DFT results

Crystal; System; Functional; Distance between the Mo-Mo neighbours that the load stretches most (at the highest stress) [Å]; Radius of the largest void, to the nearest nucleus (at the highest stress) [Å]; Largest lateral slip between neighbouring atoms (at the highest stress) [Å]
the Σ13 (431)[-111] symmetric tilt grain boundary in bcc Mo; pulled along its normal at 0 K with the lateral lattice held, 40-site bicrystal 2.7 Å across at its narrowest with boundaries 13 Å apart, 450 eV cutoff, strain counted from the clean bicrystal's length; r2SCAN; 2.98; 2.3; 0.1